Simulation summary

1. underdense amorphous InGaZnO4 of density 5.53 g/cm³, O atom (bonded to 2 In, 1 Ga and 1 Zn; 3.49 Å from the defect) at interstitial H (charge +1; as a hydroxyl; nearest metals Ga at 2.5 Å, In at 2.7 Å, In at 2.7 Å, In at 2.8 Å and Zn at 3.1 Å): LAK on r²SCAN geometries (remark: such values missed their lab check; a learned potential made the glass) electric quadrupole coupling constant C_Q of the O-17 nucleus 2.65 MHz